Compound & Symmetry & Method & Result & lab value \\
\hline
LiYSiO4 & P21/c & hybrid DFT (HSE06) & calculated lowest direct bandgap 6.98 eV; bandgap calculated with spin–orbit coupling (SOC) 6.98 eV & - \\
Rh3Ca2P2 & C2/m & DFT (r2SCAN) & imaginary part of the dielectric constant due to interband transitions at 0.5 eV 50; imaginary part of the dielectric constant due to interband transitions at 0.75 eV 47; imaginary part of the dielectric constant due to interband transitions at 1 eV 29; imaginary part of the dielectric constant due to interband transitions at 1.25 eV 22; imaginary part of the dielectric constant due to interband transitions at 1.5 eV 17; imaginary part of the dielectric constant due to interband transitions at 2 eV 13 & - \\
C2H8CdCl3N & P2_1/c & r2SCAN+rVV10 & n-type DOS effective mass 0.94 m_0; NC (300 K) 2.3e+19 cm⁻³; energy distance from the lowest conduction band to the next 0.33 eV; hole effective mass mp* 7.5 m_0; hole density-of-states effective mass 7.5 m_0; valence band effective density of states Nv at 300 K 5.1e+20 cm⁻³ & - \\
OsMo2Ti8 & C2/m & DFT (r2SCAN) & 450 nm reflectance 53 %; 550 nm reflectance 52 %; 633 nm reflectance 53 %; 650 nm reflectance 53 % & - \\
CoZrHf & Ima2 & DFT (r2SCAN) & worst-axis ρ0λ 21.0 ×10⁻¹⁶ Ω m² & - \\
ZnPt6La2 & P-3m1 & DFT (r2SCAN) & bulk modulus B 150 GPa & - \\
Sc3RhGa2AlGe2 & Amm2 & DFT (r2SCAN) & plasma energy ħω_p 2.73 eV; rms Fermi velocity ⟨v_F²⟩^(1/2) 4.19 ×10⁵ m/s; ρ0 × λ 28.9 ×10⁻¹⁶ Ω m²; ħω_p,min 2.66 eV; maximum plasma frequency 2.88 eV; resistivity–mean free path product along the best axis 22.8 ×10⁻¹⁶ Ω m² & - \\
ZnRh3Mg2 & Cmmm & DFT (r2SCAN) & Rh 4d partial density of states at the Fermi level per eV per Rh atom 0.66; Zn 3d partial density of states at the Fermi level per eV per Zn atom 0.027 & - \\
Ir5NiHf2 & Pbam & DFT (r2SCAN) & average Bader volume per Hf atom 11.0 Å³; average Bader volume per Ni atom 11.7 Å³; average Bader volume per Ir atom 17.2 Å³ & - \\
IrCo3Y2P4 & P-4m2 & DFT (r2SCAN) & V/N 14 Å³ per atom & - \\
K3SbSe4 & R3c & r2SCAN+rVV10 & n(K 3p) per atom summed over filled states 6.0; DOS-weighted average of E − E_VBM over occupied K 3p states -13.02 eV; n(Sb 5s) per atom summed over filled states 1.4; DOS-weighted average of E − E_VBM over occupied Sb 5s states -9.83 eV; n(Sb 5p) per atom summed over filled states 2.6; n(Se 4p) per atom summed over filled states 4.8 & - \\
La2ScCu2 & P4/mbm & DFT (r2SCAN) & n(Cu 3d) per atom summed over filled states 9.7; mean energy of the filled copper 3d states measured from the Fermi level -3.29 eV & - \\
Be12Mn & I4/mmm & DFT (r2SCAN) & G-modulus 131 GPa; Young modulus 286 GPa; Poisson's ratio 0.09; ρ 2.53 g/cm^3; B 117 GPa; universal anisotropy factor AU 0.17 & density = 2.403 g/cm³ (X-ray density) \\
Sn6Nb6Y & Immm & DFT (r2SCAN) & 450 nm reflectance 44 %; 550 nm reflectance 48 %; 633 nm reflectance 51 %; 650 nm reflectance 52 % & - \\
Bi3InSr3 & Pnma & hybrid DFT (HSE06) & calculated VBM–CBM gap 0.1 eV & - \\
Ag2BaO4 & I4_1/a & DFT (r2SCAN) & r2SCAN band gap without spin-orbit coupling 1.31 eV & - \\